## Ti3NbMn4 (Pmmm), W substituting for Ti (14-fold site), 1 in 12
HSE06 results
mean density of states in a window of roughly ±0.4 eV centred on EF: 0.755 states/eV per atom

## FeHf3Ru4 (P4/mmm), neutral vacancy on the Hf sublattice (V_Hf) (8-fold site), 32-site supercell
r2SCAN results
mean density of states in a window of roughly ±0.4 eV centred on EF: 0.534 states/eV per atom
spin polarisation in the vicinity of the Fermi level: 13.87 %
largest local magnetic moment (spin contribution): 3.456 μB

## Cu5La4Y (P4/mmm), K on the La site (K_La) (14-fold site), dopant: K, 25%
r2SCAN results
mean density of states in a window of roughly ±0.4 eV centred on EF: 0.838 states/eV per atom

## HfSe8TaTi2 (C2/m)
LDA results
mean density of states in a window of roughly ±0.4 eV centred on EF: 0.458 states/eV per atom